DFT results

formula & system & functional & remark & largest displacement of a host atom (in the cell, from all its O atoms together) [Å] & strain energy of the host lattice (in the cell, from all its O atoms together) [eV] \\
\hline
subsurface interstitial O under the Al-terminated NiAl(100) surface & the most weakly bound atom of an adsorbed layer of 4.5 O atoms/nm² (3 per cell), with the others left on the surface, most stable site up to 2.15 Å deep & rev-vdW-DF2 & the layer reconstructs the surface, and other reconstructions may be lower; a host atom moved far off its site & 2.07 & 1.72 \\